| Crystal | System | Method | Remark | Result |
|---|---|---|---|---|
| W(110) (clean surface) | reaction HfCp(OMe)3 → HfC8H12O3* + H* + H* (in which further bonds part too; HfCp(OMe)3 = (cyclopentadienyl)trimethoxohafnium), cell footprint 1.13 nm², gas pressure set to 10 Pa | transition-state theory on optB88-vdW//r²SCAN+rVV10 | r2SCAN+rVV10 missed its lab check on sticking probabilities; other bonds change too; with estimated vibrations | log10 of the reverse rate constant in s⁻¹ (250 °C) -12.4 |
| Ru(0001) (clean surface) | reaction HfI4 → HfI3* + I* at a full inhibitor layer of acetylacetone (enol) (bound by Hacac → C5H7O2* + ½ H2; 2.5 per nm²), less one molecule per cell,, cell footprint 1.57 nm², gas pressure set to 10 Pa | transition-state theory on r²SCAN+rVV10 | not checked against measurements; from a constrained structure, not a true saddle; the inhibitors move aside, over an unknown barrier; with estimated vibrations | log10 of the reverse rate constant in s⁻¹ (250 °C) 12.0; log10 of the reaction probability per collision (250 °C) 0.0 |
| Cu2O(100) with 5.6 bridging OH/nm² (model of native copper oxide) | reaction C3H9OSi* + H2 → C3H10OSi + H* at a full inhibitor layer of (dimethylamino)trimethylsilane (bound by SiMe3(NMe2) + H* → SiC3H9* + C2H7N; 2.8 per nm²), cell footprint 1.43 nm², gas pressure set to 10 Pa | transition-state theory on optB88-vdW//r²SCAN+rVV10 | r2SCAN+rVV10 missed its lab check on layers' densities and losses; a higher saddle may lie on the way | log10 of the reverse rate constant in s⁻¹ (250 °C) 11.4; log10 of the reaction probability per collision (250 °C) -11.3 |
| amorphous Ta2O5 with 4.7 OH/nm² | reaction O-H* + MoO2Cl2 → O-MoO2Cl* + HCl at a full inhibitor layer of acetic acid (bound by AcOH + OH* → C2H3O2* + H2O; 3.9 per nm²), less one molecule per cell,, cell footprint 1.27 nm², gas pressure set to 10 Pa | transition-state theory on rev-vdW-DF2//r²SCAN+rVV10 | not checked against measurements; from a constrained structure, not a true saddle; one patch of a glass that a learned potential made; other bonds change too; the slab has a lower form; with estimated vibrations | log10 of the reverse rate constant in s⁻¹ (400 °C) 8.9 |